Compound; Case; Theory; Remark; Result
bare W(110) slab; reaction AlMe2(OiPr) → AlC4H10O* + CH3* (AlMe2(OiPr) = isopropoxodimethylaluminium), A = 1.13 nm², P = 10 Pa; transition-state theory on r2SCAN+rVV10; "this method missed its lab check on sticking probabilities; an unconfirmed saddle; with estimated vibrations"; "log10 of the back-reaction rate constant in s⁻¹ at 250 °C 8.0; log10(r_fwd / s⁻¹) per site at 250 °C, reverse reaction neglected 4.3"
amorphous HfO2 with 6.7×10¹⁴ OH/cm²; "reaction O-H* + HfCp(NMe2)3 → O-Hf(C5H5)(NMe2)2* + HNMe2 (HfCp(NMe2)3 = (cyclopentadienyl)tris(dimethylamido)hafnium) at a full inhibitor layer of bis(dimethylamino)dimethylsilane (bound by SiMe2(NMe2)2 + H* → SiC4H12N* + C2H7N; 1.7 per nm²), A = 1.19 nm², P = 10 Pa"; transition-state theory on rev-vdW-DF2//r2SCAN+rVV10; "not checked against measurements; a product has no bond to the surface, and might desorb; a surface atom is drawn up, over an unknown barrier; one patch of a glass that a learned potential made; with estimated vibrations"; log10 of the back-reaction rate constant in s⁻¹ at 250 °C 3.3
amorphous Si3N4 surface with 4.3 NH2 nm⁻² and 4.3 NH nm⁻²; reaction N-H* + AlCl3 → N-AlCl2* + HCl, A = 1.16 nm², P = 10 Pa; transition-state theory on r2SCAN+rVV10; "this method missed its lab check on sticking probabilities; its edge-sharing tetrahedra may be unusually reactive; one patch of a glass that a learned potential made; the adsorbed by-product has given its proton to another atom; the slab has a lower form"; log10 of the back-reaction rate constant in s⁻¹ at 250 °C 8.6
model native oxide of Cu: Cu2O(100), bridging OH coverage 5.6 per nm²; "reaction [C4H9O3P]H* + Hf(NMe2)4 → [C4H9O3P]Hf(NMe2)3* + HNMe2 (Hf(NMe2)4 = tetrakis(dimethylamido)hafnium) at a full inhibitor layer of butylphosphonic acid (bound by BuPO3H2 + OH* → PC4H10O3* + H2O; 5.6 per nm²), less one molecule per cell,, A = 1.43 nm², P = 10 Pa"; transition-state theory on r2SCAN+rVV10; "not checked against measurements; a higher saddle may lie on the way; a surface atom is drawn up, over an unknown barrier; from a constrained structure, not a true saddle; includes a rearrangement of the surface; its electronic state is in doubt; other bonds change too; the reference layer relaxed to a lower form; the top may be a constrained point on the way into the layer; with estimated vibrations"; log10 of the back-reaction rate constant in s⁻¹ at 250 °C -8.0
clean TiN(100); "reaction RuO4 → RuO3* + O* at a full inhibitor layer of pivalic acid (bound by tBuCOOH → C5H9O2* + ½ H2; 3.9 per nm²), A = 1.78 nm², P = 10 Pa"; transition-state theory on optB88-vdW//r2SCAN+rVV10; "not checked against measurements; each molecule is taken to wait as the bound ion; from a constrained structure, not a true saddle; the reference layer relaxed to a lower form; the top may be a constrained point on the way into the layer; with estimated vibrations"; "log10 of the back-reaction rate constant in s⁻¹ at 250 °C -19.3; log10 of the reaction probability per impingement at T = 250 °C -9.5"
bare Ru(0001) slab; "reaction Hf(NMe2)4 → C8H23HfN4* + H* (by C-H scission; Hf(NMe2)4 = tetrakis(dimethylamido)hafnium) at a full inhibitor layer of acetic acid (bound by AcOH → C2H3O2* + ½ H2; 7.6 per nm²), less one molecule per cell,, A = 1.57 nm², P = 10 Pa"; transition-state theory on r2SCAN+rVV10; "not checked against measurements; a product has no bond to the surface, and might desorb; an unconfirmed saddle; with estimated vibrations"; log10 of the back-reaction rate constant in s⁻¹ at 250 °C 11.5
amorphous WO3 surface bearing 4.1 OH groups per square nanometer, a model of the native oxide on W metal; "reaction [C4H12NSi]H* + MoCl5 → [C4H12NSi]MoCl4* + HCl at a full inhibitor layer of bis(dimethylamino)dimethylsilane (bound by SiMe2(NMe2)2 + 2 H* → SiC4H13N* + C2H7N; 2.0 per nm²), A = 1.46 nm², P = 10 Pa"; transition-state theory on optB88-vdW//r2SCAN+rVV10; "not checked against measurements; a product has no bond to the surface, and might desorb; one patch of a glass that a learned potential made; other bonds change too; the reference layer relaxed to a lower form; with estimated vibrations"; "log10 of the back-reaction rate constant in s⁻¹ at 400 °C 6.5; E_a for desorption of the gaseous product (Arrhenius, 400 °C) 0.48 eV; log10 k_des (k_des in s⁻¹) for the gaseous product at 400 °C 11.2"
bare Cu(111); "reaction [C5H7O2]* + Zr(NMe2)4 → NMe2* + [C5H7O2]Zr(NMe2)3* (Zr(NMe2)4 = tetrakis(dimethylamido)zirconium) at a full inhibitor layer of acetylacetone (enol) (bound by Hacac → C5H7O2* + ½ H2; 2.7 per nm²), less one molecule per cell,, 1.48 nm² cell, gas at 10 Pa"; transition-state theory on r2SCAN+rVV10; "not checked against measurements; a product has no bond to the surface, and might desorb; from a constrained structure, not a true saddle; with estimated vibrations"; log10 of the back-reaction rate constant in s⁻¹ at 250 °C 5.9
hydroxylated monoclinic ZrO2(-111) facet bearing 4.5 bridging OH groups per square nanometer; "reaction [C4H10O3P]H* + Hf(NMe2)4 → [C4H10O3P]Hf(NMe2)3* + HNMe2 (Hf(NMe2)4 = tetrakis(dimethylamido)hafnium) at a full inhibitor layer of butylphosphonic acid (bound by BuPO3H2 + OH* → PC4H10O3* + H2O; 4.5 per nm²), less one molecule per cell,, A = 1.33 nm², P = 10 Pa"; transition-state theory on ωB97M-V//r2SCAN+rVV10; "not checked against measurements; a chelated product may be lower; from a constrained structure, not a true saddle; the reference layer relaxed to a lower form; the top may be a constrained point on the way into the layer; with estimated vibrations"; log10 of the back-reaction rate constant in s⁻¹ at 250 °C -0.4
amorphous Al2O3 with 7.2×10¹⁴ OH/cm²; reaction O-H* + Si2H6 → O-SiH3* + SiH4, A = 1.11 nm², P = 10 Pa; transition-state theory on optB88-vdW//r2SCAN+rVV10; "r2SCAN+rVV10 missed its lab check on sticking probabilities; one patch of a glass that a learned potential made; other bonds change too; the slab has a lower form"; "log10 of the back-reaction rate constant in s⁻¹ at 250 °C -8.6; log10 of the reaction probability per impingement at T = 250 °C -8.1"
bare Mo(110); "reaction [C4H9S]* + InMe3 → Me* + [C4H9S]InMe2 (InMe3 = trimethylindium) at a full inhibitor layer of butanethiol (bound by BuSH → C4H9S* + ½ H2; 5.9 per nm²), 1.54 nm² cell, gas at 10 Pa"; transition-state theory on r2SCAN+rVV10; "not checked against measurements; from a constrained structure, not a true saddle; other bonds change too; the top may be a constrained point on the way into the layer; with estimated vibrations"; log10 of the back-reaction rate constant in s⁻¹ at 250 °C 0.8
bare Co(0001) slab; "reaction Hf(NMe2)4 → C8H23HfN4* + H* (by C-H scission; Hf(NMe2)4 = tetrakis(dimethylamido)hafnium) at a full inhibitor layer of acetylacetone (enol) (bound by Hacac → C5H7O2* + ½ H2; 2.7 per nm²), A = 1.47 nm², P = 10 Pa"; transition-state theory on optB88-vdW//r2SCAN+rVV10; "not checked against measurements; a product has no bond to the surface, and might desorb; from a constrained structure, not a true saddle; the inhibitors move aside, over an unknown barrier; with estimated vibrations"; log10 of the back-reaction rate constant in s⁻¹ at 250 °C 10.5
amorphous SiO2 with 4.1×10¹⁴ OH/cm²; reaction OH* + pyrrole → NC4H4* + H2O, A = 1.45 nm², P = 10 Pa; transition-state theory on optB88-vdW//r2SCAN+rVV10; "r2SCAN+rVV10 missed its lab check on sticking probabilities; an approximate top, which may be no true saddle; one patch of a glass that a learned potential made; the slab has a lower form"; "log10 of the back-reaction rate constant in s⁻¹ at 250 °C 10.0; log10 of the reaction probability per impingement at T = 250 °C -11.2"
wurtzite CoO(0001) with 5.7 bridging OH per nm² (a model of native cobalt oxide); "reaction O-H* + Ru(tmm)(CO)3 → O-Ru(CO)3(tmm·H)* (Ru(tmm)(CO)3 = tricarbonyl(trimethylenemethane)ruthenium) at a full inhibitor layer of acetic acid (bound by AcOH + OH* → C2H3O2* + H2O; 5.7 per nm²), less one molecule per cell,, A = 1.40 nm², P = 10 Pa"; transition-state theory on optB88-vdW//r2SCAN+rVV10; "not checked against measurements; a higher saddle may lie on the way; an unconfirmed saddle; other bonds change too; this method nearly closes the oxide's gap; with estimated vibrations"; log10 of the back-reaction rate constant in s⁻¹ at 250 °C -3.7
amorphous Si2N2O (1.7 NH2/nm², 3.4 OH/nm², 3.4 NH/nm²); reaction O-H* + MoOCl4 → O-MoOCl3* + HCl, A = 1.18 nm², P = 10 Pa; transition-state theory on r2SCAN+rVV10; "this method missed its lab check on sticking probabilities; its edge-sharing tetrahedra may be unusually reactive; one patch of a glass that a learned potential made; the adsorbed by-product has given its proton to another atom; the slab has a lower form"; log10 of the back-reaction rate constant in s⁻¹ at 250 °C 8.9